Computed values

(0001) surface of wurtzite CoO bearing 5.7 bridging OH groups per square nanometre, representing cobalt native oxide, inhibitor layer of trimethoxy(propyl)silane (bound by Si(nPr)(OMe)3 + H* → SiC5H13O2* + CH4O), 1.40 nm² of surface per supercell; r2SCAN+rVV10 (remark: this method missed its lab check on layers' densities and losses); saturation coverage, until sites run out or further molecules gain over 1.0 eV less than the first 2.8 molecules per nm²
surface-hydroxylated (-111)-oriented monoclinic HfO2 carrying 2.3 terminally bound and 2.3 bridged OH per nm², inhibitor layer of butanethiol (bound by BuSH + OH* → C4H9S* + H2O), 1.31 nm² of surface per supercell; ωB97M-V//r2SCAN+rVV10 (remark: r2SCAN+rVV10 missed its lab check on layers' densities and losses; the full layer is unfavourable at 200 °C and 100 Pa); saturation coverage, until sites run out or further molecules gain over 0.7 eV less than the first 3.8 molecules per nm²
clean (110) facet of Ta, inhibitor layer of butanethiol (bound by BuSH → C4H9S* + ½ H2), 1.23 nm² of surface per supercell; r2SCAN+rVV10 (remark: this method missed its lab check on layers' densities and losses); saturation coverage, until sites run out or further molecules gain over 2.0 eV less than the first 5.7 molecules per nm²
clean (110) facet of W, inhibitor layer of pinacolborane (bound by HBpin → BC6H12O2* + ½ H2), 1.48 nm² of surface per supercell; RPBE//r2SCAN+rVV10 (remark: r2SCAN+rVV10 missed its lab check on layers' densities and losses); saturation coverage, until sites run out or further molecules gain over 1.6 eV less than the first 2.7 molecules per nm²